Computed values

| formula | case | method | remark | common logarithm of the rate coefficient in s⁻¹ for reaction from the adsorbed state at T = 300 °C | common logarithm of the rate coefficient in s⁻¹ for reaction from the adsorbed state at T = 400 °C |
|---|---|---|---|---|---|
| (101)-oriented alpha-cristobalite SiO₂ with a silanol number of 4.9 OH/nm2 (all single silanols) | reaction O-H* + SiH3(NSi2H6) → O-SiH2(NSi2H6)* + H2 (first ligand exchange), periodic cell with a 1.63 nm² cross section | transition-state theory on rev-vdW-DF2//r2SCAN+rVV10 | r2SCAN+rVV10 missed its lab check on barriers | -1.1 | 0.7 |